First-principles data

When Ba2AlTaO6 (space group P4/mmm) (+2% biaxial strain in the (100) plane, other dimensions held) is calculated with vdW-DF-C09, the electron effective mass is 0.41 m0.

When Fe4Co3Ni (space group Im-3m) is calculated with EAM (force field), the incompressibility is 173 GPa.

When SnSi2 (space group I-4m2) (+1.6% biaxial strain in the (110) plane) is calculated with r2SCAN (remark: without LO-TO splitting), the highest Γ-point phonon frequency is 437 1/cm.

When SnZnTi4N2 (space group P-6m2) (+0.5% biaxial strain in the (0001) plane) is calculated with LDA, the out-of-plane strain ε⊥ for the (0001) orientation is -0.403 %.